First-principles data

1. Al5AgSeS7 in R3m: DFT-r2SCAN mean electron mass 0.33 m_e
2. InCu7O4 in C2/m: rSCAN mean electron mass 0.21 m_e
3. Ne in Fm-3m: DFT (LDA) mean electron mass 0.77 m_e; vs measured: Ne (solid, Fm-3m): electron mass = 0.5 m_e (from Wannier series of methyl iodide impurity, impurity absorption spectra)
4. C20H16Br2 in P-1, -0.75% biaxial strain in the (001) plane: HSE06+D3 mean electron mass 1.68 m_e
5. O2Sr in Pnma, +1.5% biaxial strain in the (010) plane: DFT-r2SCAN (remark: doubtful: the k-points may have missed a band edge, or a crossing of bands) mean electron mass 1.06 m_e
6. α-cristobalite O2Si, +1.5% shear strain between [001] and [110]: PBEsol+D3 mean electron mass 0.60 m_e; vs measured: O2Si (amorphous): electron mass = 0.5 m_e (film, tunnelling effective mass, thermally grown thin oxide, Fowler-Nordheim tunnelling)
7. AlGaS3 in Pmm2: DFT-PBEsol mean electron mass 0.28 m_e
8. O6ThTiZr in Cm, +0.8% uniaxial strain along [100]: DFT-HSE06 (remark: doubtful: the k-points may have missed a band edge, or a crossing of bands) mean electron mass 3.04 m_e